DFT results

At the PBEsol level, the (10-10) surface plane of LaPt4Zn2Al intermetallic (R-3m) (4.9 Å thick) shows a surface energy γ of 1.4 J m⁻².
According to r2SCAN+D3(BJ)-ATM, a neutral O vacancy in Ba2CuO2F (R-3m) (42-atom cell, from the pure elements) has an E_form of 5.2 eV.
According to r²SCAN, vanadium on the manganese site (5-fold site) in η-manganese(II) nitride (doped with 6.67% vanadium) (remark: not the ground state; doubtful) has a near-Fermi-level density of states (DOS, window half-width ≈ 0.4 eV) of 0.472 states/eV per atom, a spin polarization P close to the Fermi level of -3.05 %, a total spin magnetic moment of the cell of 46.19 Bohr magnetons and a highest spin moment of any atom of 3.282 Bohr magnetons.
At the HSE06 level, the (100) surface plane of CaAu2Al intermetallic (Pnma) (7.5 Å thick) shows an E_vac − EF of 4.1 eV.
At the PET-OMat-S (machine-learned potential) level, P substituting for Se (4-fold site) in Sr2SnSe4 (Ama2) (1 in 16) shows an energy of substitution of 2.2 eV.
At the WC level, gold on the tin site in NiAs-type PtSn (substituted fraction x = 1/16) shows a near-Fermi-level density of states (DOS, window half-width ≈ 0.4 eV) of 0.365 states/eV per atom.
At the HSE06 level, the (110) surface of Zr2ZnIn (P4/mmm) (6.4 Å film) (remark: doubtful: it includes the strain energy of another functional's geometry) shows a surface energy γ of 1.5 J m⁻².
At the HSE06 level, PtNiAgAl3 intermetallic (P3m1) (remark: doubtful: it includes the strain energy of another functional's geometry) shows a formation enthalpy of -0.5 eV per atom.
According to PBEsol, gallium on the indium site in Ti2In intermetallic (Cmcm) (substituted fraction x = 1/12) has an energy of substitution of -0.5 eV.
At the rev-vdW-DF2 level, the (11-20) surface of Ca2Au2PSb (P3m1) (4.4 Å film) shows an ionization potential of 3.8 eV.
At the PBEsol level, a 2D form of GeSbTe3 shows a near-Fermi-level density of states (DOS, window half-width ≈ 0.4 eV) of 0.484 states/eV per atom.
At the SCAN+rVV10 level, a 2D form of HfTiS2Se2 (C2/m) (4-layer) shows a computed direct band gap of 0.239 eV.
At the PBEsol level, the (11-20) surface plane of chromium aluminum carbide (R3m) (5.6 Å thick) shows a surface energy γ of 2.9 J m⁻².
At the LDA level, a neutral fluorine monovacancy in strontium rhodium fluoride (SrRhF6) (R-3m) (24-atom cell, chemical potentials of the pure elements) (remark: doubtful: it includes the strain energy of another functional's geometry) shows an E_form of 3.5 eV.
At the PBEsol level, chlorine on the sulfur site in Cu2ZnSiS2Se2 (C2) (doped with 10% chlorine) shows a computed widest band gap in the vicinity of the Fermi level of 0.512 eV and a computed energy gap between occupied and unoccupied states of 0.000 eV.
According to BEEF-vdW, zinc on the magnesium site in BaCaMg intermetallic (I4mm) (substituted fraction x = 1/9) (remark: doubtful: it includes the strain energy of another functional's geometry) has an energy of substitution of -0.3 eV.
At the v2-sregTM level, the (110) surface plane of Sc4AgZn intermetallic (P4/mmm) (9.2 Å thick) shows an E_vac − EF of 3.4 eV.
At the WC level, La2Cu3ZnSn4 intermetallic (P-4m2) shows a near-Fermi-level density of states (DOS, window half-width ≈ 0.4 eV) of 0.299 states/eV per atom.
At the PBEsol level, IrBiS (Pca21) shows a bulk modulus K of 147 GPa.
At the r²SCAN level, a neutral Rb interstitial in RbSnCl2I (P-1) (30-atom cell) shows a computed widest band gap in the vicinity of the Fermi level of 1.733 eV and a computed energy gap between occupied and unoccupied states of 0.769 eV.
At the SevenNet-0 (machine-learned potential) level, tantalum niobium vanadium nitride (Ta2Nb4VN7) (P-6m2) shows a formation enthalpy of -1.0 eV per atom.
At the PBEsol+D3 level, Mg6SSe5 (P31m) (remark: doubtful: it includes the strain energy of another functional's geometry) shows a formation enthalpy of -1.3 eV per atom.
At the r2SCAN+D3(BJ) level, HfSeTe (P-3m1) shows an atomic volume of 28 Å^3/atom.
According to HSEsol, the (100) surface plane of zirconium nickel germanide (Zr4NiGe) (I422) (6.5 Å thick) (remark: doubtful: it includes the strain energy of another functional's geometry) has a surface energy γ of 2.2 J m⁻².